{"formula": "a Si vacancy near the interface of SiO2 on 4H-SiC(1-100)", "case": "2.8 Å into the 4H-SiC from interface 1, at a site bonded to 4 C", "xc": "HSE06", "remark": "one site in one model", "total spin magnetic moment (q = -1) [μB]": 3, "d_min(C–C) across the vacancy, q = -1 [Å]": 3.32, "Hirshfeld spin moment of the C atom carrying the most spin, charge state -1 [μB]": 0.52}